SnW3(PO4)6 [P1] | r2SCAN+U | effective density of valence states at 300 K: 8e+20 per cm³ | distance to the next valence band of its spin: 0.03 eV | distance to the valence top of the other spin: 2.16 eV